DFT results

r2SCAN+rVV10 run on organosilicate glass (SiCOH) with CH3/Si = 1 (Si22C22O33H66 model), one HCl molecule, at rest in the lowest-energy site of one cell, centered 2.17 Å from the nearest atom of the pristine glass, shortest contact H–O 1.88 Å (remark: the glass is a bond-switching model) finished: highest harmonic normal-mode frequency of the gas species with the glass network fixed = 2600 cm-1, 2nd largest harmonic wavenumber of the guest species with the host immobilized = 570 cm-1, 3rd highest harmonic frequency of the guest (host atoms fixed) = 440 cm-1, ω_harm of the guest (4th highest mode, fixed host) = 110 cm-1, ω_harm of the guest (5th highest mode, fixed host) = 80 cm-1, ω_harm of the guest (6th highest mode, fixed host) = 50 cm-1
r2SCAN+rVV10//rev-vdW-DF2 run on CH3 adsorbed on Al/Ni-terminated NiAl(110) (remark: the same calculation in rev-vdW-DF2 missed its lab check on binding energies) finished: harmonic Gibbs free energy of adsorption at 10 Pa and 200 °C = -0.46 eV, harmonic Gibbs free energy of adsorption at 10 Pa and 300 °C = -0.22 eV, harmonic Gibbs free energy of adsorption at 10 Pa and 400 °C = 0.02 eV
r2SCAN run on amorphous phase of In-Ga-Zn-O with 3:2:1 cation stoichiometry, O atom (neighbours In at 2.07 Å (which has 4 O), In at 2.11 Å (4 O), In at 2.29 Å (6 O); 3.65 Å from the defect) at an O vacancy (charge +1; the missing O was bonded to 1 In, 2 Ga and 1 Zn; nearest metals In at 2.0 Å, Ga at 2.0 Å, Zn at 2.5 Å, Ga at 2.5 Å and Ga at 3.5 Å) (remark: not checked against measurements; a learned potential made the glass; this form is never the stable one in HSE06) finished: ¹⁷O a_iso = -27.3 MHz, principal ¹⁷O HFCC (smallest in magnitude) = -12.3 MHz, principal ¹⁷O hyperfine coupling constant of intermediate magnitude = -12.6 MHz, principal value of A(¹⁷O) with the largest magnitude = -57.0 MHz
ωB97M-V//ωB97X-D3(BJ) run on gas-phase protolysis Co(acac)2 + HCl → Co(acac)Cl + Hacac, Hacac: acetylacetone (enol), acac: acetylacetonate (remark: this method missed its lab check on transition metals' reaction enthalpies) finished: enthalpy of reaction at 298 K = 34.3 kJ/mol, ΔGr at 1 bar and 100 °C = 14.9 kJ/mol, ΔGr at 1 bar and 200 °C = 9.4 kJ/mol, ΔGr at 1 bar and 300 °C = 4.2 kJ/mol, ΔGr at 1 bar and 400 °C = -1.0 kJ/mol
HSE06+rVV10 on r2SCAN+rVV10 geometries run on single Sr atom on freestanding 1H-phase MoS2 monolayer with two S vacancies on opposite faces at nearest sites (remark: not checked against measurements) finished: activation energy for penetration of the sheet from the site where it lands = 6.26 eV
transition-state theory on r2SCAN-D4//PBE0-D3(BJ) run on gas-phase reaction Mo(iPrCp)2H2 + NH3 → Mo(iPrCp)2H(NH2) + H2 (remark: not checked against measurements; the barrier from the reactants' complex may be much higher) finished: log10(k′/s⁻¹), with k′ the pseudo-first-order rate constant at 100 Pa co-reactant and 200 °C = -24.2, log10(k′/s⁻¹), with k′ the pseudo-first-order rate constant at 100 Pa co-reactant and 300 °C = -19.6, log10(k′/s⁻¹), with k′ the pseudo-first-order rate constant at 100 Pa co-reactant and 400 °C = -16.2
HSE06 run on oxygen vacancy (V_O) close to the interface between amorphous SiO2 and amorphous InGaZnO4, z = 5.3 Å into a-InGaZnO4 (z = 0 at interface 2), bonding neighbors: 2 In, 2 Zn (remark: one site in one model; shallow levels aren't counted; a lower structure may be missing) finished: q for E_VBM ≤ EF ≤ E_CBM in a-InGaZnO4 = 2 e
r2SCAN+rVV10 run on short-circuited metal-insulator-metal stack (metal: Al(111), insulator: wurtzite Ga0.67Sc0.33N(0001)), 8 cation planes thick, ordered alloy with zigzag chains of the rarer cation, fcc Al strained to fit the film, single domain (remark: the same calculation in HSE06 missed its lab check; an electrode reconstructed; an interface reacted) finished: electron barrier height for polarization directed away from the interface = 1.18 eV, EC − EF at the interface that the polarisation points towards = 1.45 eV, hole injection barrier at the electrode from which the polarization points away = 2.30 eV, Schottky barrier for holes ΦBp (P toward the contact) = 2.02 eV
r2SCAN+rVV10 run on clean Co(0001) surface, surface Co atom (bonded to 9 Co, and to S of the adsorbate; 0.1 Å above the adsorbate-free surface's top heavy atom; one of 2 alike) beside intact adsorbed EtSH, adsorption density 1.19 nm⁻² (remark: at best metastable, as a reacted form is lower) finished: lower end of the Co–Co bond-length range = 2.43 Å, d_max(Co–Co) = 2.54 Å, cobalt–sulfur bond distance to the adsorbate = 2.19 Å
PBE0-D3(BJ) run on gas-phase reaction SnMe3(OEt) → SnHMe3 + MeCHO (remark: not checked against measurements) finished: reaction enthalpy at 298 K = 96.8 kJ/mol, entropy change of the reaction at 298 K and 1 bar = 156 J/(mol K)
ωB97X-D3(BJ) run on reactant complex of the gas-phase protolysis MoH2Cp2 + HCl → MoHCp2Cl + H2, singlet state finished: ΔS with respect to the free reactants at 298 K and 1 bar = -126.9 J/(mol K), Hirshfeld charge of the first reactant fragment = 0.10 e
unimolecular rate theory on CCSD(T)//PBE0-D3(BJ) run on gaseous HCN, 10 Pa in 100 Pa of N2 (remark: the same calculation in ωB97M-V missed its lab check on main-group rates; a large T1 diagnostic) finished: log10 of an upper bound on the total one-step unimolecular decomposition rate in s⁻¹ at 100 °C = -62.9, log10 of an upper bound on the total one-step unimolecular decomposition rate in s⁻¹ at 200 °C = -47.5, log10 of an upper bound on the total one-step unimolecular decomposition rate in s⁻¹ at 300 °C = -37.4, log10 of an upper bound on the total one-step unimolecular decomposition rate in s⁻¹ at 400 °C = -30.4
ωB97M-V//r2SCAN+rVV10 run on amorphous SiO2 with 4.1 OH per nm², H2O adsorbed on a full inhibitor layer of methanesulfonic acid (bound by MeSO3H + OH* → CH3SO3* + H2O; 3.4 per nm²), 1.45 nm² cell (remark: r2SCAN+rVV10 missed its lab check on layers' densities and losses; one patch of a glass that a learned potential made; the slab has a lower form) finished: adsorption energy for molecular (undissociated) adsorption, negative if favorable = -0.58 eV
r2SCAN run on an extra La atom in hydrogenated amorphous silicon carbide (SiC:H) with 42% H, charge 0, mean over cells' lowest sites (remark: not checked against measurements; the glass is a bond-switching model; charge or spin leaves the guest in some cells; the glass settled further in some cells) finished: solution energy relative to bulk La = 0.71 eV, insertion energy relative to an isolated La atom = -3.22 eV
HSE06 run on IGZO (space group P2/m, No. 10), Li at the Zn position neighboring a Zn-on-Ga antisite defect, cations ordered, energetically most favourable configuration at each charge (remark: not checked against measurements) finished: ΔE^f (q = 0, hydrostatic, ΔV/V0 = -1.5%) = 86 meV, ΔE^f (q = 0, hydrostatic, ΔV/V0 = +1.5%) = -108 meV, change in defect formation energy at -1% strain under uniaxial stress along [100], charge state 0 = 64 meV, change in defect formation energy at +1% strain under uniaxial stress along [100], charge state 0 = -70 meV
RPBE//rev-vdW-DF2 run on CH3CH* → CH2CH* + H* on Pt(111) finished: barrier height from the adsorbed reactant to the transition state = 0.74 eV
ωB97X-D3(BJ) run on gaseous NiBr2, name: nickel dibromide finished: ZPVE = 0.047 eV
rev-vdW-DF2//r2SCAN+rVV10 run on initially bare bixbyite In2O3(111), after replacing 6.8 O per nm² by S, reaction O(surface) + 1/2 S2(g) → S(surface) + 1/2 O2(g), in-plane supercell area: 1.78 nm2 (remark: not checked against measurements) finished: mean energy of reaction for building up this coverage from zero = 0.85 eV
TASK on r2SCAN geometries run on titanium-doped SnO2 (P42/mnm) with [Ti_Sn] = 5.7×10²⁰ cm⁻³ (2.08% of that sublattice), neutral dopants in a periodic supercell, undoped r2SCAN lattice parameters, without SOC (remark: not checked against measurements) finished: zone-folding-corrected conduction-band group velocity relative to the undoped band's, at the Fermi level that one electron per dopant would give = 0.93, conduction-band unfolding weight at the nominal Fermi energy for one electron per impurity = 78 %, contribution of titanium orbitals to the conduction band at the hypothetical Fermi surface for one electron per dopant = 10 %, percentage contribution of the replaced atom to the undoped conduction band, at the level it would fill to if each dopant gave one electron = 1.2 %
HSE06 ΔSCF on r2SCAN+rVV10 geometries run on bare (10-10) face of AlN, surface Al atom (bonded to 3 N, and to O of the adsorbate; 0.1 Å below the adsorbate-free surface's top heavy atom) beside intact adsorbed H2O2, adsorption density 1.08 nm⁻² (remark: its lab check passed, but had no case like this; its calibration, in a metal, may not carry over; at best metastable, as a reacted form is lower) finished: Al 2p3/2 XPS peak position on a binding-energy scale zeroed at the adsorbate-free surface's vacuum level and calibrated with one measured line = 78.00 eV
r2SCAN run on wurtzite-structure AlN containing 16.7 at.% magnesium and 8.33 at.% tantalum relative to total cations, (0001) layer under equibiaxial strain of -3%, one Al36Mg8Ta4N48 special quasi-random cell, domain-wall-free polarity inversion through the h-BN-like layered structure (remark: the same calculation in r2SCAN+rVV10 missed its lab check; real films switch at far lower fields) finished: theoretical intrinsic coercivity from the steepest slope of the polarization-reversal path, forward = 44.4 MV/cm, theoretical intrinsic coercivity from the steepest slope of the polarization-reversal path, backward = 42.5 MV/cm
r2SCAN ΔSCF on r2SCAN+rVV10 geometries run on pristine (010) facet of Pnma NiSi (smallest lattice constant b), surface Si atom (bonded to 4 Ni and Si, and to O of the adsorbate; 0.1 Å above the adsorbate-free surface's top heavy atom) beside reacted SOCl2 (split into OS (on Ni and Si) and 2 × Cl (on Si)), adsorption density 0.89 nm⁻² (remark: its lab check passed, but had no case like this; the thin slab distorts; the surface is metastable, as it has a lower form; other products may be lower) finished: Si 2p3/2 BE (vs. EF, one-point calibration to experiment) = 99.73 eV, Si 2p3/2 chemical shift referenced to the substrate's own Si 2p3/2 line = 0.16 eV, Si 2p3/2 XPS shift due to initial-state effects, measured from the substrate's own peak = 0.01 eV, final-state component of the Si 2p3/2 CLS (referenced to the substrate line) = 0.15 eV
r2SCAN+rVV10 run on (N, F) co-doped anatase TiO2 (1 N_O + 1 F_O in 8 f.u.), lowest arrangement found, stress-free, space group Cmm2 (remark: not checked against measurements) finished: lattice constant along the shortest axis = 3.780 Å, second-largest lattice parameter = 3.809 Å, max(a, b, c) = 9.530 Å, Vf.u. = 34.30 Å³, Δr_max from ideal atomic positions = 0.13 Å
PBE0-D3(BJ) run on gas-phase reaction Ti(CH3CH(CH3)O)4 → Ti(CH3CH(CH2)O)(CH3CH(CH3)O)2 + CH3CH(CH3)OH (remark: not checked against measurements) finished: reaction enthalpy at 298 K = 218.8 kJ/mol, ΔrS(298 K, 1 bar) = 182 J/(mol K)
r2SCAN run on amorphous In-Zn oxide (In:Zn = 5:1), In atom (bonded to 6 O and 1 H; to 6 O without the defect; 2.02 Å from the defect) at interstitial H (charge -1; as H on metal; nearest metals In at 1.9 Å, In at 2.0 Å, In at 2.2 Å, In at 3.2 Å and Zn at 3.3 Å) (remark: such values missed their lab check, which had only other elements; a learned potential made the glass; usually not the lowest form at this charge) finished: ¹¹⁵In C_Q = -91 MHz, quadrupolar asymmetry = 0.81
CCSD(T)//ωB97X-D3(BJ) run on gaseous CF3I, name: trifluoroiodomethane (remark: not checked against measurements) finished: AEA = 1.16 eV
LAK on r2SCAN geometries run on amorphous phase of In-Ga-Zn-O with 2:1:3 cation stoichiometry, Zn atom (bonded to 4 O; 3.83 Å from the defect) at interstitial H (charge -1; as H on metal; nearest metals Ga at 1.7 Å, Zn at 2.0 Å, Zn at 2.4 Å, Zn at 2.8 Å and Zn at 3.2 Å) (remark: such values missed their lab check; a learned potential made the glass; usually not the lowest form at this charge) finished: QCC C_Q for Zn-67 = 9.9 MHz
RPBE run on Rh2Si-terminated MnP-type RhSi(101) / 2.6 O atoms per nm² / Rh2Si-terminated MnP-type RhSi(101) junction, lower layer first, close-packed directions parallel, aligned electrodes (remark: the same calculation in r2SCAN missed its lab check; an idealized interface; the parted faces rebuild; a lower structure may exist) finished: work of separation at the weakest cut = 2.35 J m-2
PBEsol run on rutile TiO2 with 4 La for Ti and 2 O vacancies in 8 formula units, lowest arrangement found, stress-free, space group Cc (remark: not checked against measurements; the rutile cell is probably only metastable; the rutile cell is partly reconstructed) finished: lowest optical phonon frequency ω(Γ) for the 22-atom cell with no LO-TO correction = 70 cm-1, highest zone-centre optical phonon frequency in the 22-atom cell without LO-TO splitting = 800 cm-1
rev-vdW-DF2 run on 3-atom Au cluster on CH3-terminated Si(111), with one CH3 per top-layer Si atom, putative global minimum, unreacted with the surface (remark: the same calculation in r2SCAN+rVV10 missed its lab check; may include a change of the surface itself) finished: binding energy per atom relative to isolated adatoms (positive = bound) = 1.12 eV, energy cost of splitting off one atom as an isolated adatom = 1.21 eV, E_f/atom, referenced to the bulk metal = 1.82 eV, cohesive energy per atom of the adsorbed cluster, including its bonding to the surface, vs. free atoms (positive = bound) = 1.55 eV
r2SCAN + a Boltzmann size-effect model run on PdCd (space group P4/mmm), averaged over orientations, single crystal with fully diffuse surfaces (remark: not checked against measurements; its bulk resistivity comes from a calculation that missed its lab check) finished: ρ(295 K) of a square wire, w = h = 5 nm = 28.4 uOhm cm, ρ(295 K) of a square wire, w = h = 10 nm = 16.1 uOhm cm, ρ(295 K) of a square wire, w = h = 20 nm = 9.85 uOhm cm, ρ(295 K) of a square wire, w = h = 50 nm = 6.00 uOhm cm
HSE06-D3(BJ)//r2SCAN+rVV10 run on step-and-terrace 4H-SiC(000-1) surface, H-covered, with a step height of one bilayer, reaction SiH2Cl2(g) + H* → SiH2Cl* + HCl(g) (exchange with a surface group; the two bonds swap partners) at a surface Si atom at a step's edge, 2.62 nm² simulation cell (remark: not checked against measurements; a higher saddle may lie on the way) finished: forward reaction barrier from the adsorbed state = 2.45 eV, apparent barrier referenced to separated reactants = 1.92 eV, energy barrier of the reverse surface reaction, from adsorbed products = 1.55 eV, overall reaction barrier, maximum energy rise from any state to a subsequent state, including product desorption = 2.45 eV